DFT results

r²SCAN run on AuInTe2 [P1], (001)-plane biaxial strain: +1.6% finished: volume = 33.2 Å³ per atom
GGA-PBEsol run on RuSbAs [P21/c] finished: volume = 19.5 Å³ per atom
GGA-PBEsol run on Rb2AuI [Fm-3m] finished: volume = 37.4 Å³ per atom
r²SCAN run on Sc2Pd2ZnAu [Amm2] finished: volume = 17.1 Å³ per atom
HSE run on RuCoPbO6 [P312], at 8 GPa finished: volume = 10.5 Å³ per atom
r²SCAN run on K2Mg2Si2O7 [P-31m], at a pressure of 1.5 GPa finished: volume = 11.2 Å³ per atom
r²SCAN run on Ca8CdPd3 [P422] finished: volume = 28.9 Å³ per atom
HSE run on Ba2Au2SnSbGe4 [Amm2] finished: volume = 24.9 Å³ per atom